Calculated properties

According to r2SCAN meta-GGA, Y4O5 [P-43m] has a formation energy of -3.33 eV per atom.